Computed values

When an Al_Si center in 1T-silicon ditelluride (11.1% Al doping) is calculated with rSCAN (remark: doubtful), the DOS near E_F (about ±0.4 eV) is 0.354 states/eV per atom.

We ran DFT-LDA on a Sr_La center in Ca2Mg3La in P4/mmm, #123 (1 out of 4) and found that its substitution energy E_sub is 0.13 eV.

When a neutral N vacancy (next to 6 In) in ScInN2 in Pmmm (24-atom cell) is calculated with r2SCAN meta-GGA, the average outward displacement of the defect's nearest neighbors is 0.010 Å and the maximum change in position of a host atom is 0.035 Å.

We ran r2SCAN meta-GGA on SrYAuSe2S in Pm, #6 (remark: doubtful) and found that its hole conductivity effective mass (directional harmonic mean) is 0.625 m₀.

We ran N12 on a (0 0 1)-oriented surface of SrLa2SnO6 in P2_1/c, #14 (9.0 Å thick) and found that its electron affinity (EA) is 2.73 eV.

We ran r2SCAN meta-GGA on Ta4ReWMn2 in Pmm2 and found that its calculated energy gap is 0.00 eV.

We ran WC on a (0 0 1)-oriented surface of La2Ni3Si2 in C2/m, #12 (5.9 Å thick) and found that its DOS near E_F (about ±0.2 eV) is 0.938 states/eV per atom.

When Cd4O2SeS in I-4, #82 is calculated with DFT (PBEsol), the ΔE_f is -0.77 eV/atom.

We ran PET-OMat-S (machine-learned potential) on W4Se2STe5 in Cm, #8 (remark: doubtful: it includes the strain energy of another functional's geometry) and found that its ΔE_f is -0.26 eV/atom.

We ran SevenNet-0 (machine-learned potential) on Sc3InSi4O14 in R-3m, #166 and found that its B_0 is 242 GPa.

We ran optPBE-vdW on a Sb_W center in WMo2Se2Te4 in P-6m2, #187 (1 out of 4) (remark: doubtful) and found that its net magnetic moment of the simulation cell (spin only) is 0.117 μ_B and its max. atomic spin moment m_s is 0.027 μ_B.

When a (1 0 0)-oriented surface of GaP (gallium phosphide) in P4_2/mnm, #136 (13.3 Å thick) is calculated with revTPSS, the calculated energy gap is 1.44 eV. In the lab, bulk GaP (phase not stated) shows a band gap of 2.26 eV (indirect, approximate).

We ran DFT-LDA on Y2Pt4InGa3 in P-4m2 and found that its DOS near E_F (about ±0.4 eV) is 0.515 states/eV per atom.

When a neutral Mo_Re center (next to 6 S) in MoReS3Se in Cm, #8 (supercell of 24 atoms) is calculated with optB88-vdW (remark: doubtful: the average over energy may be far from the value at the Fermi level itself, and can even change the other way), the DOS near E_F (about ±0.4 eV) is 0.445 states/eV per atom.

We ran TM on Hf4TiN4 in I4/m, #87 (remark: doubtful: it includes the strain energy of another functional's geometry) and found that its ΔE_f is -1.70 eV/atom.

We ran HSE06 hybrid DFT on Li2In2STe3 in C2, #5 and found that its calculated width of the largest electronic gap close to E_F is 2.250 eV and its calculated E_gap (HOMO-LUMO) is 2.250 eV.

We ran DFT (PBEsol) on ZnCd5Se3S3 in Pm, #6 and found that its electron band mass is 0.08 m₀.

We ran r2SCAN meta-GGA on a (11-20)-oriented surface of LaAgPb in P6_3mc, #186 (4.9 Å thick) and found that its E_vac − E_VBM is 3.89 eV.

When a (0 1 0)-oriented surface of Sc3Co2Si4 in C2/m, #12 (7.8 Å thick) is calculated with r2SCAN meta-GGA, the surface energy per unit area is 2.00 J/m².

We ran DFT (PBEsol) on the (101) surface of Ba3Ti2O6 in I4/mmm (3.9 Å film) and found that its surface energy per unit area is 0.89 J/m².

When Ta2Nb2C5 in Cm is calculated with DFT (PBEsol), the mean atomic volume is 11.8 Å^3/atom.

When a (11-20)-oriented surface of ZrPd2O6 in P-31m, #162 (10.2 Å thick) is calculated with HSE06 hybrid DFT, the calculated lowest direct bandgap is 1.847 eV.

We ran r2SCAN meta-GGA on a neutral Au_Cu center in AuCu2Zn in P4/mmm, #123 (supercell of 32 atoms) and found that its DOS near E_F (about ±0.4 eV) is 0.290 states/eV per atom.

We ran rVV10 on a neutral Vac_Te center (site 2 of 3) in W2V2S5Te3 in P3m1, #156 (relative to the pure elements, supercell of 36 atoms) and found that its formation energy is 1.21 eV.

When a (1 1 0)-oriented surface of Ba2SeTe in P4/mmm, #123 (16.9 Å thick) is calculated with HSE06 hybrid DFT, the electron affinity (EA) is 2.32 eV.

We ran HSE06 hybrid DFT on Cu4Zn2Si2Te7Se in P1, #1 and found that its average distance d_avg from Se to the 4 nearest atoms is 2.500 Å.

We ran r2SCAN meta-GGA on a (1 1 0)-oriented surface of Au7Ag2In2 in C2/m, #12 (12.4 Å thick) (remark: doubtful: the cells may differ in a second way, such as a distortion that only some of them made, so their differences needn't come from the stated change) and found that its workfunction is 4.45 eV.

We ran DFT (PBEsol) on MgLu2TiO6 in P2_1/c, #14 and found that its B_0 is 177 GPa.

We ran HSE06 hybrid DFT on Cs2CdPbO4 in P2/m, #10 and found that its calculated energy gap is 2.20 eV.

We ran DFT (PBEsol) on the (10-11) surface of Ti2Au2C in R-3m (10.5 Å film) and found that its workfunction is 3.84 eV.

When a Fe_Ni center in NiCuAl3 in P3m1, #156 (25% Fe doping) is calculated with DFT (PBEsol), the DOS near E_F (about ±0.4 eV) is 0.277 states/eV per atom.

When Ga4PSb3 in Cm, #8 is calculated with r2SCAN meta-GGA, the unit-cell parameter a is 7.312 Å, the lattice constant b is 4.227 Å, the unit-cell parameter c is 14.01 Å, the density is 5.258 g/cm^3, the avg. NN distance r_NN is 2.539 Å and the average distance d_avg from Ga to the 4 nearest atoms is 2.589 Å.